DFT results

crystal; space group; system; theory; remark; result
gaseous Mo(NtBu)Br2; -; name: dibromo(tert-butylimido)molybdenum; binary-encounter-Bethe (BEB) theory on Hartree-Fock orbitals with an ωB97M-V threshold; "not checked against measurements; Hartree-Fock's electronic state may differ from DFT's"; "peak total electron-impact ionisation cross-section 23.6 Å²; energy of the electron-impact ionisation cross-section maximum 72 eV"
otherwise H-terminated Si(110); -; reaction Ge2H6(g) → GeH3* + GeH3* (dissociative adsorption) at two bonded surface atoms (bare Si and bare Si), 1.25 nm² cell; HSE06-D3(BJ)//r²SCAN+rVV10; r2SCAN+rVV10 missed its lab check on barriers; "Ea (relative to the adsorbed state) 0.46 eV; TS energy vs. separated reactants -0.23 eV; Ea,overall (largest energy increase from any state to a later one) 0.46 eV"
gas-phase dissociative electron attachment e⁻ + InMe2(CH2SiMe3) → InMe(CH2SiMe3)⁻ + CH3; -; -; PBE0-D3(BJ)//ωB97X-D3(BJ); not checked against measurements; 0 K thermochemical threshold energy 1.22 eV
amorphous SiO2 with 4.1 Si-CH3 per nm²; -; "O atom (in C5H8O2; bonded to H and C) of reacted acetylacetone (enol) (turned into C6H11O2 (with CH3 from the slab, on Si)), coverage 0.69 per nm²"; HSE06 ΔSCF on r²SCAN+rVV10 geometries; "its lab check passed, but had no case like this; one small patch, and a learned potential made the glass; other products may be lower"; "O 1s XPS binding energy referred to the vacuum level of the surface before adsorption and calibrated to a single measured peak 537.54 eV; O 1s core-level shift with respect to the substrate line 0.26 eV"
bixbyite In2O3; Ia-3, #206; substitutional Ca impurity at the In site, C2-symmetric In site, charge -1, no free-carrier scattering, 1e20 defects/cm³; r²SCAN + T-matrix and Boltzmann transport; "this method missed its lab check on dopants that give free carriers; the defect's scattering is probably a little low"; "lattice thermal conductivity (LTC) at T = 200 K 21.7 W/m·K; lattice thermal conductivity (LTC) at T = 400 K 9.36 W/m·K; lattice thermal conductivity (LTC) at T = 600 K 6.22 W/m·K"
SF6 adsorbed on bare amorphous InGaZnO4; -; coverage 0.86 per nm², intact; RPBE-D3//r²SCAN+rVV10; "not checked against measurements; one small patch, and a learned potential made the glass"; adsorption energy E_ads (negative = exothermic) -0.27 eV
a-GaZnO (Ga:Zn = 1:5); -; "O vacancy (charge +1; the missing O was bonded to 2 Ga and 1 Zn; nearest metals Ga at 1.4 Å, Ga at 1.7 Å, Zn at 2.6 Å, Zn at 3.1 Å and Zn at 3.2 Å)"; HSE06 on r²SCAN geometries; "not checked against measurements; a learned potential made the glass; the structure isn't a minimum in HSE06; this form is never the stable one in HSE06"; "square root of the second central moment of the full EPR spectrum due to In, Ga and H hyperfine interactions 42.6 mT; standard deviation of the full EPR spectrum due to In, Ga and H hyperfine splittings excluding the largest-contributing nucleus 26.5 mT; normalized participation ratio of the spin density (~150-atom cell) 0.053"
polar orthorhombic (Pca21) ZrO2 with Gd on 6.25% of the cation sites and F on 3.12% of the anion sites; -; stress-free, one quasi-random Zr30Gd2O62F2 cell; r²SCAN+rVV10; not checked against measurements; orientationally averaged ε∞ 4.94
gas-phase reaction Hf(SiH3)(OMe)3 → Hf(SiH3)(OMe)2 + OMe; -; -; PBE0-D3(BJ); not checked against measurements; "bond dissociation enthalpy at 298 K 499.6 kJ/mol; ΔS(298 K, 1 bar) for the reaction 181 J/(mol K)"
Hf2Al3; Fdd2; r2SCAN structure, axes c < a < b; GGA-PBEsol; -; "ρ₀λ product along a (constant mean free path approximation) 20.7 ×10⁻¹⁶ Ω m²; ρλ along the b axis at constant λ 25.9 ×10⁻¹⁶ Ω m²; ρ₀λ product along c (constant mean free path approximation) 13.7 ×10⁻¹⁶ Ω m²; ρλ product (constant mean free path, from the direction-averaged conductivity) 18.7 ×10⁻¹⁶ Ω m²"
H(O) substitutional point defect at the 180° domain wall with (010) wall plane in FE orthorhombic Pca2_1 HfO2; -; with the tetragonal pattern reversed and the polar layers in register, which is locally Pbca, charge +1, defect at (0.25, 0.75, 0.25) of the non-polar parent's cell, 3-fold O site, one defect per 53 Å² of wall, wall moving with oxygen crossing the cation plane; LDA on r²SCAN+rVV10 geometries; not checked against measurements; domain-wall motion barrier without the defect, for the same wall area 0.840 eV
4H-SiC; -; substitutional Zr impurity at the Si site, 4H polytype, quasi-cubic (k) Si site, neutral, 1e20 defects/cm³, averaged over directions; HSE06 (partly with r²SCAN force constants) + T-matrix and Boltzmann transport; "the same calculation in r2SCAN missed its lab check; from a small supercell, whose images affect the defect strongly"; "lattice thermal conductivity (LTC) at T = 200 K 262 W/m·K; lattice thermal conductivity (LTC) at T = 400 K 132 W/m·K; lattice thermal conductivity (LTC) at T = 600 K 92.1 W/m·K"
bare W(110); -; "reaction Ru(tmm)(CO)3 → C7H5O3Ru* + H* (by C-H scission; Ru(tmm)(CO)3 = tricarbonyl(trimethylenemethane)ruthenium) at a full inhibitor layer of acetic acid (bound by AcOH → C2H3O2* + ½ H2; 7.4 per nm²), 1.48 nm² cell, gas at 10 Pa"; transition-state theory on r²SCAN+rVV10; "not checked against measurements; from a constrained structure, not a true saddle; the final products' energy is unknown; the inhibitors move aside, over an unknown barrier; with estimated vibrations"; "log10(net TOF / s⁻¹) at 150 °C, without competing reactions -57.3; log10(net TOF / s⁻¹) at 250 °C, without competing reactions -47.0; log10(net TOF / s⁻¹) at 350 °C, without competing reactions -40.0"
all-amorphous HfO2-on-SiO2 stack; -; "O atom (bonded to 1 Si at 1.63 Å and 1 Ti at 1.78 Å with an angle of 170°; bonded to the added Ti; 0.6 Å into the amorphous SiO2 from the interface) at Ti on Hf's site (charge 0; 0.4 Å into the amorphous HfO2 from the interface) in a stack"; HSE06 ΔSCF; "atoms' shifts narrowly missed their lab check; one small model of the interface; includes this model's interface dipole"; ΔBE(O 1s) vs. the interior mean of defect-free amorphous HfO2 0.71 eV
Rh; Fm-3m; Rh vacancy at the coherent twin boundary on (111); PBEsol on r²SCAN geometries; not checked against measurements; segregation energy at the site closest to the fault plane (negative = bound) -0.149 eV
gaseous ReHCl4; -; -; r²SCAN-D4//ωB97X-D3(BJ); "the singlet is spin-contaminated, so the true gap may be twice this; strong spin-orbit coupling is left out"; energy of the singlet state with respect to the triplet state 33.3 kJ/mol
clean monoclinic ZrO2(-111) slab; -; "I atom (in H2ISi; bonded to Si, and to Zr of the surface) of reacted SiH2I2 (split into H2ISi (on O and Zr) and I (on Zr)), coverage 0.75 per nm²"; r²SCAN ΔSCF on r²SCAN+rVV10 geometries; "its lab check passed, but had no case like this; other products may be lower"; I 3d5/2 XPS binding energy referred to the vacuum level of the surface before adsorption and calibrated to a single measured peak 625.50 eV
2-atom Mo cluster on TiN(111) terminated by a complete O layer at the positions of the next N layer; -; unreacted with the surface; RPBE; "the same calculation in r2SCAN+rVV10 missed its lab check; an idealized termination"; energy of the heaped or upright form less the flat-lying form 0.30 eV
SiC (polytype 4H, P63mc) with 3.8×10²⁰ cm⁻³ of As impurities at 0.781% occupancy of the C sublattice; -; periodic array of neutral dopants, site beside 4 Si (hexagonal), at the undoped r2SCAN lattice, site symmetry 3m, no spin-orbit coupling; TASK on r²SCAN geometries; "the same calculation in HSE06 missed its lab check; another form is close in energy, and other methods may prefer it"; "optical effective mass for E ∥ c (pure host, rigid bands, equal electron count) 0.404 m0; basal-plane (⊥ c) electron conductivity mass of the pristine host under equivalent rigid-band n-type doping 0.384 m0"
the reaction SiHI2* → SiHI* + I* on Si-terminated NiSi2(111); -; -; RPBE//rev-vdW-DF2; not checked against measurements; surface reaction energy ΔE, each adsorbate in its own cell -0.09 eV
hydrogenated a-SiCN containing 39 atom % H (Si36N22C28H54 supercell); -; reaction Si-C + H2 → Si-H + H-C of one molecule with one Si-C bond, at one 1.89 Å bond picked as typical, with the attacked Si bonded to 1 N and 3 C, and the leaving C to 4 Si at angles of 89°, 104° and 132° to the bond, in the product; r²SCAN+rVV10; the glass is a bond-switching model; "distance of the departing carbon atom from the attacked silicon atom 2.99 Å; r(Si_attacked–H_mol) for the molecule's attacking atom 1.49 Å; attacking hydrogen–transferred hydrogen separation 1.54 Å; r(leaving C···transferred H) 1.08 Å"
a-In–Ga–Zn–O with cation ratio In:Ga:Zn = 1:2:1; -; "O atom (bonded to 3 Ga; 3.76 Å from the defect) at interstitial H (charge -1; as a hydroxyl; nearest metals Zn at 2.4 Å, Ga at 2.5 Å, Zn at 2.6 Å, Ga at 2.7 Å and Zn at 2.7 Å)"; LAK on r²SCAN geometries; "such values missed their lab check; a learned potential made the glass; it may ionize in a larger cell; metals trap two of the electrons, and in HSE06 such forms are almost never as stable as charge +1"; ¹⁷O quadrupolar coupling constant C_Q 4.37 MHz
amorphous In-Ga oxide (In:Ga = 1:2); -; "O atom (neighbours Ga at 1.83 Å (which has 4 O), In at 2.09 Å (4 O), Ga at 2.11 Å (5 O); 2.02 Å from the defect) at an O vacancy (charge +1; the missing O was bonded to 1 In and 2 Ga; nearest metals In at 1.9 Å, Ga at 1.9 Å, Ga at 2.3 Å, Ga at 3.1 Å and Ga at 3.7 Å)"; r²SCAN; "not checked against measurements; a learned potential made the glass; this form is never the stable one in HSE06"; "¹⁷O Fermi contact term -62.0 MHz; ¹⁷O hyperfine coupling Axx (smallest-magnitude principal value) -50.2 MHz; principal value of A(¹⁷O) with the second-largest magnitude -50.8 MHz; largest-magnitude ¹⁷O A-tensor principal component -85.2 MHz"
bare AlN (10-10) substrate; -; "C atom (bonded to H, 2 C and Mg; one of 4 alike) of intact adsorbed MgCp2, coverage 1.08 per nm²"; r²SCAN ΔSCF on r²SCAN+rVV10 geometries; "its lab check passed, but had no case like this; partly dissociated, with a bond stretched by over 18%"; C 1s XPS binding energy referred to the vacuum level of the surface before adsorption and calibrated to a single measured peak 289.86 eV